With r²SCAN+rVV10, we obtain for Sr3BiBr3 (Pm-3m) a formation energy of -1.95 eV per atom.

Calculations on Al31Ge16SbTe16 (P2) with HSEsol yield a formation energy of -0.23 eV per atom.

Calculations on SrMg<sub>2</sub>O<sub>3</sub> (Immm, #71) with r2SCAN meta-GGA (remark: without LO-TO splitting) yield a highest zone-center phonon of 564 cm⁻¹.

With r²SCAN+U, we obtain for PbNi7Ta16O48 (P-1) a density of 8.50 g/cm³ and an energy above competing phases of 31 meV/atom.

With HSE06, as a correction to r²SCAN+U+rVV10, we obtain for a pseudobrookite ferric titanate(023) slab an ionisation energy by HSE06 of 7.61 eV and an electron affinity by HSE06 of 4.04 eV.

With r²SCAN+rVV10, we obtain for In<sub>3</sub>GaSnSb<sub>2</sub>Te (Cm, #8) a density of 5.59 g/cm³, an energy above competing phases of 22 meV/atom and a cohesive energy of 3.01 eV/atom.

With r2SCAN meta-GGA, we obtain for Ni<sub>8</sub>Al (I4/mmm, #139) a bulk modulus of 211 GPa.

Calculations on ZrH<sub>2</sub>As<sub>2</sub>O<sub>6</sub> (P-3m1, #164) with r²SCAN+D4 yield a magnetic moment of 0.00 μB per atom.

With r2SCAN meta-GGA, we obtain for Sr2Ag16Hg (R3m) a magnetic moment of 0.00 μB per atom.

With r²SCAN, against HSE06's band edges, we obtain for Na on Sc's site in Sc3RhO6 (R-3) a defect's deepest level, from the nearer band edge of 1.47 eV.

Calculations on Si-site Mo in δ′-strontium metasilicate with the study of a defect (r²SCAN, against HSE06's band edges) yield a defect's formation energy in mid-gap, under the growth that favours it of 1.55 eV.

Calculations on a neutral N vacancy in YZrN<sub>2</sub> (R-3m, #166) with r2SCAN meta-GGA yield a change of the net moment by a vacancy of 0.00 μB.